First-principles data

Within r²SCAN+SOC, the Al5TaTi4 (110) surface in P4/mmm (5.9 Å thick) (remark: doubtful: it includes the strain energy of another functional's geometry) is found to have a γ_surf of 1.91 J m⁻².
The (010) surface of Ca2ScBiO6 in P21/c (5.8 Å film) was studied in DFT-HSE06, where its γ_surf equals 1.17 J m⁻².
the Ru2Si (100) surface in C2/m (4.9 Å thick) was studied in PET-OMAD-S (machine-learned potential), where its γ_surf equals 2.80 J m⁻².
the CoZr2S4 (010) surface in Cm (5.4 Å thick) was studied in DFT-PBEsol, where its γ_surf equals 1.15 J m⁻².
Within MACE-MPA-0 (machine-learned potential), the Al2Zn2Pd3 (0001) surface in R-3m (13.6 Å thick) is found to have a γ_surf of 1.00 J m⁻².
The (110) surface of VWMoRu in F-43m (10.8 Å film) was studied in MS1 (remark: doubtful: it includes the strain energy of another functional's geometry), where its γ_surf equals 2.97 J m⁻².
Within EAM (force field), the (110) surface of Pt3Ag2 in I4/mmm (3.9 Å film) is found to have a γ_surf of 1.81 J m⁻².
Within N12, the Ru3Ti2Sb2 (11-20) surface in R3m (6.5 Å thick) (remark: doubtful: it includes the strain energy of another functional's geometry) is found to have a γ_surf of 1.91 J m⁻².
Within HSE12s, the GaPt2CaSi (100) surface in P4/nmm (8.3 Å thick) (remark: doubtful: it includes the strain energy of another functional's geometry) is found to have a γ_surf of 1.04 J m⁻².
The (001) surface of RhPt2Pd8 in C2/m (11.8 Å film) was studied in BLYP (remark: doubtful: it includes the strain energy of another functional's geometry), where its γ_surf equals 1.31 J m⁻².
the tetragonal YOCl (100) surface in P4/nmm (5.8 Å thick) was studied in optB88-vdW (remark: doubtful: it includes the strain energy of another functional's geometry), where its γ_surf equals 1.12 J m⁻².
Within DFT-r2SCAN, the Rb2SbF5 (001) surface in Cmcm (6.8 Å thick) is found to have a γ_surf of 0.27 J m⁻².
Within PET-OMat-S (machine-learned potential), the Ag5ZrSc4 (110) surface in P4/mmm (4.7 Å thick) is found to have a γ_surf of 1.07 J m⁻².
Within HISS, the (10-10) surface of PtNi3 in R-3m (4.5 Å film) (remark: doubtful: it includes the strain energy of another functional's geometry) is found to have a γ_surf of 1.63 J m⁻².
the Co3RuLa2 (10-10) surface in P63/mmc (4.4 Å thick) was studied in PET-OMat-S (machine-learned potential), where its γ_surf equals 0.76 J m⁻².
Within vdW-DF3-opt2, the Au2NiLa (110) surface in Cmcm (11.5 Å thick) (remark: doubtful: it includes the strain energy of another functional's geometry) is found to have a γ_surf of 1.38 J m⁻².